DFT results

the reaction CH3C(CH)OH* + O* → CH3C(C)OH* + OH* on Ru(0001) by rev-vdW-DF2 (remark: not checked against measurements) => reaction energy at infinite separation of the adsorbed species 0.27 eV
BH3* + F* → BH2* + HF* step on the (111) surface of Mo by rev-vdW-DF2 (remark: not checked against measurements) => reaction energy at infinite separation of the adsorbed species 1.27 eV